Computed values

Formula  Symmetry  Case  Functional  Result
chalcopyrite CdSiAs2  I-42d  gap: HSE06, wavelength: 589, thickness: 500  r²SCAN+rVV10 with independent particles and HSE06's gap, at 589 nm  n at 589 nm 3.89; Δn(589 nm) 0.021
Li2MgPt  F-43m  -  r2SCAN meta-GGA  cell volume per atom 15.2 Å³ per atom
LuRh7  Fm-3m  wavelength: 633, thickness: 10  PBEsol, from the optical spectrum  plasma frequency of the Drude term 6.72 eV
NaSrSbI2  P4/nmm  -  r²SCAN+rVV10  magnetic moment 0.00 μB per atom
LiZrPt2  Fm-3m  -  r2SCAN meta-GGA  width of the spectral range with hyperbolic behavior 0.00 eV; metric chroma (C*) 15; CIELAB L* 74; red–green coordinate a* 10; CIELAB yellow-blue coordinate b* 10; lowest plasma energy ħω_p over all polarisations 7.20 eV
RaMgCl4  I4_1/a  -  DFT-LDA  absorption length at 30.4 nm (TDDFT) 250.5 nm; absorption length at 58.4 nm (TDDFT) 10.7 nm; reflectivity at 30.4 nm (TDDFT) 0.24 %; reflectivity at 58.4 nm (TDDFT) 9.9 %; absorption length ratio L_abs(30.4 nm)/L_abs(58.4 nm) 23.5
Li2Cu2CoO5  C2/m  -  GGA-PBEsol  formation enthalpy -1.17 eV/atom
Sr2RhH6  Fm-3m  -  isotropic Eliashberg theory in r²SCAN  r2SCAN superconducting transition temperature from isotropic Eliashberg theory 0.0 K